At the ωB97X-D3(BJ) level, gaseous Si(CH2tBu)Cl3⁺ (doublet, cation of: trichloro(neopentyl)silane) shows a Si-C distance (center to ligand) of 2.029 Å, a Si-Cl distance (center to ligand) of 1.995 Å, a smallest C-Si-Cl angle of 101 degrees, a largest C-Si-Cl angle of 109 degrees and a Cl-Si-Cl angle of 113 degrees.
At the B3LYP-D4/C-PCM level, the intermediate in the aqueous oxidation of the Si-C bond of Si(OH)3-CH3 (a cluster model of a low-k organosilicate) by peracetic acid (3 further explicit waters, etchant at 1 mol/L, multistep oxidation; at this point: adduct) shows a Si-C distance (bond to the leaving group) of 1.875 Å.
At the ωB97X-D3(BJ) level, gaseous SiMe2Br2⁺ (doublet, cation of: dibromodimethylsilane) shows a Si-C distance (center to ligand) of 1.828 Å, a Si-Br distance (center to ligand) of 2.271 Å, a Br-Si-Br angle of 78 degrees, a Br-Si-C angle of 112 degrees and a C-Si-C angle of 122 degrees.
At the ωB97X-D3(BJ) level, the reactant complex of the gas-phase reaction Hf(CH3O)3Cp + Si(NH2)4 → Hf(CH3O)3(NH2) + Si(NH2)3(cyclo[CHCHCHCHCH]) (singlet; second reactant: a molecular model of an amino group; surface modeled: silicon nitride) shows a Si-C distance (bond that the reaction forms) of 4.71 Å and a Si-C Mayer bond order (bond that the reaction forms) of 0.00.